| Compound | Case | Theory | Remark | Result |
|---|---|---|---|---|
| polar orthorhombic (Pca21) Hf0.5Zr0.5O2 with Er on 6.25% of the cation sites and compensating vacancies on 1.56% of the O sites | (001) film at -2% biaxial strain, one quasi-random Hf15Zr15Er2O63 cell, single domain, axis 1 the long one and 3 along the polarization as counted from fluorite | r2SCAN+rVV10 | not checked against measurements | elastic constant C11 438 GPa; elastic constant C22 393 GPa; elastic constant C33 414 GPa; elastic constant C23 147 GPa; elastic constant C13 142 GPa; elastic constant C12 199 GPa |
| Ca-Si co-doped wurtzite Al0.67Sc0.33N with 8.33% Ca and 8.33% Si on the cation sites | zero stress, single Al24Sc16Si4Ca4N48 SQS, monodomain state | LDA | not checked against measurements | elastic constant C11 274 GPa; elastic constant C12 151 GPa; elastic constant C13 135 GPa; elastic constant C33 167 GPa; elastic constant C44 93 GPa |
| polar orthorhombic Hf0.5Zr0.5O2 doped with 3.12% Mg (cation-site basis) with both compensating (1.56%) and uncompensated (3.12%) vacancies on the O sites | fully relaxed, one Zr16Hf15MgO61 special quasirandom structure (SQS), single-domain, x_1 along the long axis and x_3 along P, with P referenced to fluorite | r2SCAN+rVV10 | not checked against measurements | elastic constant C11 358 GPa; elastic constant C22 383 GPa; elastic constant C33 376 GPa; elastic constant C23 126 GPa; elastic constant C13 111 GPa; elastic constant C12 141 GPa |
| Pca2₁ Hf0.5Zr0.5O2 | fully relaxed, one Hf16Zr16O64 special quasirandom structure (SQS), single-domain, x_1 along the long axis and x_3 along P, with P referenced to fluorite | HSE06 | not checked against measurements | elastic constant C11 370 GPa; elastic constant C22 415 GPa; elastic constant C33 407 GPa; elastic constant C23 133 GPa; elastic constant C13 105 GPa; elastic constant C12 141 GPa |
| polar Pca2₁ ZrO2 with cation-site fractions of 6.25% La and 6.25% Ta | (001) thin film under +2% epitaxial strain, equal biaxial, one Zr28La2Ta2O64 SQS supercell, single-domain, Cartesian 1 along the longest lattice vector of the polar cell, 3 along +P with fluorite as the zero of polarization | r2SCAN+rVV10 | not checked against measurements | elastic constant C11 182 GPa; elastic constant C22 334 GPa; elastic constant C33 322 GPa; elastic constant C23 101 GPa; elastic constant C13 49 GPa; elastic constant C12 48 GPa |
| Pca2₁ ZrO2 | biaxially strained (+3%) (101) film, monodomain state, direction 1 the long axis and direction 3 the polar axis, with P measured from fluorite | r2SCAN+rVV10 | not checked against measurements | elastic constant C11 228 GPa; elastic constant C22 358 GPa; elastic constant C33 356 GPa; elastic constant C23 96 GPa; elastic constant C13 50 GPa; elastic constant C12 49 GPa |
| polar orthorhombic (Pca21) Hf0.5Zr0.5O2 with Ga on 6.25% of the cation sites, Sc on 6.25% of the cation sites and compensating vacancies on 3.12% of the O sites | stress-free, one quasi-random Hf14Zr14Ga2Sc2O62 cell, single domain, axis 1 the long one and 3 along the polarization as counted from fluorite | HSE06 | not checked against measurements; the polar phase is strongly distorted; a more distorted form of the stress-free polar phase is lower | elastic constant C11 302 GPa; elastic constant C22 376 GPa; elastic constant C33 375 GPa; elastic constant C23 127 GPa; elastic constant C13 88 GPa; elastic constant C12 117 GPa |
| polar o-HfO2 with 18.8% of the cations replaced by Lu and 4.69% of the O sites left vacant as compensation | fully relaxed, one Hf26Lu6O61 special quasirandom structure (SQS), single-domain, x_1 along the long axis and x_3 along P, with P referenced to fluorite | PBEsol | not checked against measurements; the polar phase is strongly distorted; a more distorted form of the stress-free polar phase is lower | elastic constant C11 322 GPa; elastic constant C22 397 GPa; elastic constant C33 388 GPa; elastic constant C23 133 GPa; elastic constant C13 103 GPa; elastic constant C12 130 GPa |
| Ca-Sn co-doped wurtzite GaN with 16.7% Ca and 16.7% Sn on the cation sites | zero stress, single Ga32Ca8Sn8N48 SQS, monodomain state | HSE06 | not checked against measurements | elastic constant C11 262 GPa; elastic constant C12 114 GPa; elastic constant C13 96 GPa; elastic constant C33 257 GPa; elastic constant C44 71 GPa |
| polar orthorhombic (Pca21) ZrO2 with uncompensated vacancies on 1.56% of the O sites | (111) film at 0% biaxial strain, Zr32O63 cell, single domain, axis 1 the long one and 3 along the polarization as counted from fluorite | r2SCAN | not checked against measurements | elastic constant C11 356 GPa; elastic constant C22 381 GPa; elastic constant C33 364 GPa; elastic constant C23 122 GPa; elastic constant C13 104 GPa; elastic constant C12 138 GPa |
| polar o-Hf0.5Zr0.5O2 with 6.25% of the cations replaced by Sb and 1.56% of the O sites left vacant as compensation | fully relaxed, one Hf15Zr15Sb2O63 special quasirandom structure (SQS), single-domain, x_1 along the long axis and x_3 along P, with P referenced to fluorite | HSE06 | not checked against measurements | elastic constant C11 336 GPa; elastic constant C22 371 GPa; elastic constant C33 371 GPa; elastic constant C23 119 GPa; elastic constant C13 98 GPa; elastic constant C12 130 GPa |
| polar o-HfO2 with 3.12% of the cations replaced by Ca and 1.56% of the O sites left vacant as compensation | (001) thin film under +1% epitaxial strain, equal biaxial, one Hf31CaO63 SQS supercell, single-domain, Cartesian 1 along the longest lattice vector of the polar cell, 3 along +P with fluorite as the zero of polarization | PBEsol | not checked against measurements | elastic constant C11 330 GPa; elastic constant C22 372 GPa; elastic constant C33 363 GPa; elastic constant C23 118 GPa; elastic constant C13 101 GPa; elastic constant C12 120 GPa |
| wz-AlN | coherently strained (0001) film, -3% biaxial, one polarization domain | r2SCAN+rVV10 | not checked against measurements | elastic constant C11 469 GPa; elastic constant C12 189 GPa; elastic constant C13 112 GPa; elastic constant C33 475 GPa; elastic constant C44 109 GPa |
| Zn-Hf co-doped wurtzite AlN with 8.33% Zn and 8.33% Hf on the cation sites | (0001) film, biaxial strain ε = +1%, one Al40Zn4Hf4N48 quasirandom cell, no domain walls | r2SCAN+rVV10 | not checked against measurements | elastic constant C11 348 GPa; elastic constant C12 132 GPa; elastic constant C13 115 GPa; elastic constant C33 296 GPa; elastic constant C44 112 GPa |
| polar o-Hf0.5Zr0.5O2 with 18.8% of the cations replaced by La and 4.69% of the O sites left vacant as compensation | fully relaxed, one Hf13Zr13La6O61 special quasirandom structure (SQS), single-domain, x_1 along the long axis and x_3 along P, with P referenced to fluorite | r2SCAN | not checked against measurements; the polar phase is strongly distorted | elastic constant C11 294 GPa; elastic constant C22 331 GPa; elastic constant C33 326 GPa; elastic constant C23 122 GPa; elastic constant C13 104 GPa; elastic constant C12 118 GPa |
| wurtzite GaN with Ca on 16.7% of the cation sites and Ta on 8.33% of the cation sites | stress-free, one quasi-random Ga36Ca8Ta4N48 cell, single domain | PBEsol | not checked against measurements | elastic constant C11 249 GPa; elastic constant C12 117 GPa; elastic constant C13 102 GPa; elastic constant C33 237 GPa; elastic constant C44 63 GPa |